Calculations on a Ga vacancy with added H near the interface of amorphous SiO2 on amorphous InGaZnO4 (model 2) (2.4 Å into the amorphous InGaZnO4 from interface 1) with hybrid DFT (HSE06) (remark: one site in one model; includes a wider rearrangement of the stack; not checked against measurements) yield a binding energy (positive if bound) relative to interstitial H 5.0 Å into the amorphous InGaZnO4 (Fermi level at the VBM of amorphous InGaZnO4) of 0.36 eV.